Computed values

Compound; Space group; System; Method; Remark; Result; measured
ordered Sn0.25Ge0.5Si0.25O2; Imm2, orthorhombic; 12 GPa; DFT-LDA; -; hole effective mass (harmonic mean over directions) 1.229 mₑ; -
InGa5N6; R3; +0.8% biaxial strain in the (11-20) plane; rev-vdW-DF2; -; hole effective mass (harmonic mean over directions) 0.290 mₑ; -
VPO5; C2/c; -; WC; doubtful; hole effective mass (harmonic mean over directions) 2.335 mₑ; -
strontium carbide-II; C2/c, monoclinic; -; DFT-LDA; -; hole effective mass (harmonic mean over directions) 2.711 mₑ; -
Sr2TiSnO6; P4/mmm; -; LAK; doubtful; hole effective mass (harmonic mean over directions) 1.131 mₑ; -
Cs3La3Si2Br4; Cc, monoclinic; -; PBE+D3(BJ); -; hole effective mass (harmonic mean over directions) 1.953 mₑ; -
ordered Ga0.6Al0.4As0.8P0.2; R3m, rhombohedral; -; r²SCAN+D4; -; hole effective mass (harmonic mean over directions) 0.210 mₑ; -
La2YAl3O9; Cmmm, orthorhombic; -; AM05; -; hole effective mass (harmonic mean over directions) 0.856 mₑ; -
Li2PtP2O7; Imma, orthorhombic; -; rSCAN; doubtful; hole effective mass (harmonic mean over directions) 0.721 mₑ; -
ordered Ga0.5Al0.5P; R3m, rhombohedral; -; revPBE+D3(BJ); -; hole effective mass (harmonic mean over directions) 0.278 mₑ; -
sodium perrhenate; I41/a, tetragonal; +3.6% biaxial (001) strain at constant perpendicular cell length; r²SCAN+rVV10; doubtful; hole effective mass (harmonic mean over directions) 4.023 mₑ; -
Ga2GeSiO7; Cm, monoclinic; -; r²SCAN; doubtful; hole effective mass (harmonic mean over directions) 2.107 mₑ; -
SnSSe; -; free-standing 2D crystal, uniaxially strained by +2.4% along a shortest lattice vector; GGA-PBEsol; -; "hole effective mass (harmonic mean over directions) 0.345 mₑ; E_strain 4.258 meV/atom; 2D uniaxial stress σ (positive in tension) 1.401 N/m"; -
4H-zinc sulfide; -; biaxially strained by -1.5% in the (0001) plane; r²SCAN; -; "hole effective mass (harmonic mean over directions) 0.477 mₑ; E_strain 4.590 meV/atom; mean in-plane stress (negative in compression) -2.475 GPa"; unstrained ZnS (phase not stated): hole mass 0.58 m_e (300 K, zincblende and wurtzite not distinguished)
ordered Sn0.5Si0.5C; P-6m2, hexagonal; -; r²SCAN+rVV10; doubtful; hole effective mass (harmonic mean over directions) 0.311 mₑ; -
calcite calcium carbonate; -; strained +0.75% in shear between [1-100] and [0001]; LAK; doubtful; hole effective mass (harmonic mean over directions) 2.672 mₑ; -